- Ge5Si2C (Cm), neutral Si-on-C antisite, 32-atom cell, from the pure elements: MACE-MPA-0 (machine-learned potential) E_f -1.54 eV
- Cs₃Bi₂Cl₉ (0001) (#150), d_slab = 9.4 Å: PET-OMAD-S+D3(BJ) (machine-learned potential) (remark: doubtful) surface formation energy 0.17 J m⁻²
- Ca₃Mn₂O₇ (#36), substitutional Cl impurity at the O site (Cl_{O}) (site 3 of 4), 1 in every 28 substituted: LDA (remark: not the ground state) net spin magnetisation per cell 25 μB, maximum site-projected spin moment 3.034 μB
- Ti₈Sn (#139), neutral missing Ti atom (v_{Ti}) (next to 1 Sn and 11 Ti), periodic cell with 27 atoms: LDA electronic density of states near the Fermi level (within about 0.4 eV) 1.405 states/eV per atom
- La₆CN₂ (110) (#2), d_slab = 9.2 Å: OFR2 (remark: doubtful: it includes the strain energy of another functional's geometry) surface formation energy 0.79 J m⁻²
- TiPt₂Zn₂ (001) (#12), d_slab = 8.8 Å: HSE06 workfunction 4.63 eV
- ZnO2 (Pa-3), (110) surface, 3.4 Å film: mTASK ionization potential 5.96 eV
- Na3BrI2 (I4/mmm): HSE06 formation energy -1.55 eV/atom